{"compound": "Al9 Y3 Zn2", "space_group": "#71", "method": "r²SCAN", "imaginary dielectric function ε2 (interband only) at 0.5 eV": 71, "imaginary dielectric function ε2 (interband only) at 0.75 eV": 57, "imaginary dielectric function ε2 (interband only) at 1 eV": 45, "imaginary dielectric function ε2 (interband only) at 1.25 eV": 37, "imaginary dielectric function ε2 (interband only) at 1.5 eV": 36, "imaginary dielectric function ε2 (interband only) at 2 eV": 31}
{"compound": "Fe2 Ga1 V1", "space_group": "#123", "method": "r²SCAN", "imaginary dielectric function ε2 (interband only) at 3 eV": 21, "imaginary dielectric function ε2 (interband only) at 5 eV": 9.3}
{"compound": "In1 Y1 Zn1", "space_group": "#44", "method": "r²SCAN", "imaginary dielectric function ε2 (interband only) at 0.5 eV": 31, "imaginary dielectric function ε2 (interband only) at 0.75 eV": 23, "imaginary dielectric function ε2 (interband only) at 1 eV": 37, "imaginary dielectric function ε2 (interband only) at 1.25 eV": 30, "imaginary dielectric function ε2 (interband only) at 1.5 eV": 28, "imaginary dielectric function ε2 (interband only) at 2 eV": 17}
{"compound": "N1 Nb1 Ti3", "space_group": "#221", "method": "r²SCAN", "imaginary dielectric function ε2 (interband only) at 3 eV": 19, "imaginary dielectric function ε2 (interband only) at 5 eV": 7.3}
{"compound": "Fe1 Ni1 Sc1 Si2", "space_group": "#119", "method": "r²SCAN", "imaginary dielectric function ε2 (interband only) at 3 eV": 11, "imaginary dielectric function ε2 (interband only) at 5 eV": 8.4}
{"compound": "CaRuSn", "space_group": "P4/nmm", "method": "r²SCAN", "imaginary dielectric function ε2 (interband only) at 3 eV": 9.6, "imaginary dielectric function ε2 (interband only) at 5 eV": 6.1}
{"compound": "U2Co21B6", "space_group": "Fm-3m", "method": "r²SCAN", "imaginary dielectric function ε2 (interband only) at 0.5 eV": 102, "imaginary dielectric function ε2 (interband only) at 0.75 eV": 59, "imaginary dielectric function ε2 (interband only) at 1 eV": 43, "imaginary dielectric function ε2 (interband only) at 1.25 eV": 46, "imaginary dielectric function ε2 (interband only) at 1.5 eV": 37, "imaginary dielectric function ε2 (interband only) at 2 eV": 27}
{"compound": "Rh2CuSi", "space_group": "Fm-3m", "method": "r²SCAN", "imaginary dielectric function ε2 (interband only) at 0.5 eV": 15, "imaginary dielectric function ε2 (interband only) at 0.75 eV": 18, "imaginary dielectric function ε2 (interband only) at 1 eV": 23, "imaginary dielectric function ε2 (interband only) at 1.25 eV": 25, "imaginary dielectric function ε2 (interband only) at 1.5 eV": 24, "imaginary dielectric function ε2 (interband only) at 2 eV": 22}
{"compound": "HfRuIrGa", "space_group": "F-43m", "method": "r²SCAN", "imaginary dielectric function ε2 (interband only) at 0.5 eV": 14, "imaginary dielectric function ε2 (interband only) at 0.75 eV": 12, "imaginary dielectric function ε2 (interband only) at 1 eV": 16, "imaginary dielectric function ε2 (interband only) at 1.25 eV": 24, "imaginary dielectric function ε2 (interband only) at 1.5 eV": 24, "imaginary dielectric function ε2 (interband only) at 2 eV": 26}
{"compound": "Mo3 Ta1 V2", "space_group": "#123", "method": "r²SCAN", "imaginary dielectric function ε2 (interband only) at 0.5 eV": 54, "imaginary dielectric function ε2 (interband only) at 0.75 eV": 37, "imaginary dielectric function ε2 (interband only) at 1 eV": 30, "imaginary dielectric function ε2 (interband only) at 1.25 eV": 28, "imaginary dielectric function ε2 (interband only) at 1.5 eV": 29, "imaginary dielectric function ε2 (interband only) at 2 eV": 25}
{"compound": "Hf4CAs2N", "space_group": "P-3m1", "method": "r²SCAN", "imaginary dielectric function ε2 (interband only) at 0.5 eV": 38, "imaginary dielectric function ε2 (interband only) at 0.75 eV": 19, "imaginary dielectric function ε2 (interband only) at 1 eV": 19, "imaginary dielectric function ε2 (interband only) at 1.25 eV": 21, "imaginary dielectric function ε2 (interband only) at 1.5 eV": 21, "imaginary dielectric function ε2 (interband only) at 2 eV": 16}
{"compound": "Au3 Ba2 Ga4 Ge1", "space_group": "#115", "method": "r²SCAN", "imaginary dielectric function ε2 (interband only) at 3 eV": 11, "imaginary dielectric function ε2 (interband only) at 5 eV": 5.6}
{"compound": "Bi5 La2 Mg1", "space_group": "#65", "method": "r2SCAN+rVV10", "imaginary dielectric function ε2 (interband only) at 3 eV": 14, "imaginary dielectric function ε2 (interband only) at 5 eV": 6.3}
{"compound": "Al12 Cu7 Y2", "space_group": "#147", "method": "r²SCAN", "imaginary dielectric function ε2 (interband only) at 3 eV": 16, "imaginary dielectric function ε2 (interband only) at 5 eV": 5.7}
{"compound": "B2 Cu2 Ni5 Si1", "space_group": "#127", "method": "r²SCAN", "imaginary dielectric function ε2 (interband only) at 3 eV": 8.8, "imaginary dielectric function ε2 (interband only) at 5 eV": 6.4}
{"compound": "Ag3 Pd2 Y2", "space_group": "#12", "method": "r²SCAN", "imaginary dielectric function ε2 (interband only) at 3 eV": 11, "imaginary dielectric function ε2 (interband only) at 5 eV": 6.4}
{"compound": "Hf1 Ni1 Ti2", "space_group": "#123", "method": "r²SCAN", "imaginary dielectric function ε2 (interband only) at 0.5 eV": 115, "imaginary dielectric function ε2 (interband only) at 0.75 eV": 71, "imaginary dielectric function ε2 (interband only) at 1 eV": 41, "imaginary dielectric function ε2 (interband only) at 1.25 eV": 37, "imaginary dielectric function ε2 (interband only) at 1.5 eV": 30, "imaginary dielectric function ε2 (interband only) at 2 eV": 20}
{"compound": "Ge1 Nb2 V3", "space_group": "#194", "method": "r²SCAN", "imaginary dielectric function ε2 (interband only) at 0.5 eV": 102, "imaginary dielectric function ε2 (interband only) at 0.75 eV": 55, "imaginary dielectric function ε2 (interband only) at 1 eV": 45, "imaginary dielectric function ε2 (interband only) at 1.25 eV": 39, "imaginary dielectric function ε2 (interband only) at 1.5 eV": 36, "imaginary dielectric function ε2 (interband only) at 2 eV": 27}
{"compound": "Hf1 Mo1 Sn1", "space_group": "#107", "method": "r²SCAN", "imaginary dielectric function ε2 (interband only) at 0.5 eV": 0.53, "imaginary dielectric function ε2 (interband only) at 0.75 eV": 14, "imaginary dielectric function ε2 (interband only) at 1 eV": 31, "imaginary dielectric function ε2 (interband only) at 1.25 eV": 33, "imaginary dielectric function ε2 (interband only) at 1.5 eV": 30, "imaginary dielectric function ε2 (interband only) at 2 eV": 29}
{"compound": "SbN2Se2", "space_group": "C2/m", "method": "r2SCAN+rVV10", "imaginary dielectric function ε2 (interband only) at 3 eV": 10, "imaginary dielectric function ε2 (interband only) at 5 eV": 9.3}
{"compound": "Ca3 Ga1 Pd8", "space_group": "#160", "method": "r²SCAN", "imaginary dielectric function ε2 (interband only) at 0.5 eV": 53, "imaginary dielectric function ε2 (interband only) at 0.75 eV": 54, "imaginary dielectric function ε2 (interband only) at 1 eV": 46, "imaginary dielectric function ε2 (interband only) at 1.25 eV": 38, "imaginary dielectric function ε2 (interband only) at 1.5 eV": 30, "imaginary dielectric function ε2 (interband only) at 2 eV": 17}
{"compound": "Ni9 Sb2 Zr1", "space_group": "#123", "method": "r²SCAN", "imaginary dielectric function ε2 (interband only) at 3 eV": 16, "imaginary dielectric function ε2 (interband only) at 5 eV": 7.8}
{"compound": "As2 Au3 Na2 Tl1", "space_group": "#166", "method": "r²SCAN", "imaginary dielectric function ε2 (interband only) at 3 eV": 14, "imaginary dielectric function ε2 (interband only) at 5 eV": 7.3}
{"compound": "In4 Sr1", "space_group": "#63", "method": "r²SCAN", "imaginary dielectric function ε2 (interband only) at 3 eV": 7.4, "imaginary dielectric function ε2 (interband only) at 5 eV": 3.4}